pristine (100) surface of TiN, reaction Cu(dmap)2 → Cu(dmap)* + dmap* (Cu(dmap)2 = bis(1-dimethylamino-2-propoxo)copper), lateral cell area: 1.78 nm²; r²SCAN+rVV10 (remark: a structure isn't fully relaxed); Bader charge of the reacting Ti atom at the transition state: 1.91 e; Bader charge of the reacting Cu atom at the transition state: 0.51 e; Bader charge of the reacting O atom at the transition state: -1.21 e; Bader charge of the reacting N atom at the transition state: -1.04 e